r²SCAN run on Si7Ge in No. 146 finished: cell length a = 9.445 Å, lattice parameter c = 5.778 Å
r²SCAN run on TaNbGa6 in No. 123, Ga-site Zn (ZnGa) (next to 8 Ga and 4 Ta), 1 out of 24 finished: cell length a = 3.787 Å, lattice parameter c = 8.686 Å, average nearest-neighbor distance at the 12-coordinate dopant site = 2.799 Å, relative change in mean atomic volume = -0.195 %